Co2RhSc3 (101) surface (P4/mmm), slab thickness = 5.9 Å | MACE-MPA-0 (machine-learned potential) | specific surface energy: 1.9 J/m²
RbBeCl3 (Cmc21), (010) surface, 20.6 Å film | DFT (r2SCAN) | specific surface energy: 0.1 J/m²
V3Ti (001) surface (Cmcm), slab thickness = 10.5 Å | r2SCAN+rVV10 | specific surface energy: 2.6 J/m²
KGeF2Cl (010) surface (P21/m), slab thickness = 8.8 Å | DFT-PBEsol | specific surface energy: 0.1 J/m²
SrB6 (Pm-3m), (110) surface, 14.8 Å film | DFT (r2SCAN) | specific surface energy: 3.0 J/m²
PbTe2 (001) surface (Pa-3), slab thickness = 11.4 Å | DFT (r2SCAN) | specific surface energy: 0.2 J/m²
AgMgRbTe2 (100) surface (I-4m2), slab thickness = 11.2 Å | SOGGA | specific surface energy: 0.5 J/m²
FeCoNi3 (I4mm), (110) surface, 3.5 Å film | HISS (remark: doubtful: it includes the strain energy of another functional's geometry) | specific surface energy: 1.2 J/m²